compound, case, theory, remark, energy of the transition state relative to the gas-phase reactant [eV]
the reaction CH3CH2OH* → CH3CHOH* + H* on Ru(0001) precovered with 1.3 dmbd per nm², "1.59 nm² cell, dmbd: 2,3-dimethylbutadiene", RPBE//rev-vdW-DF2, any barrier to entering the layer is left out, 1.03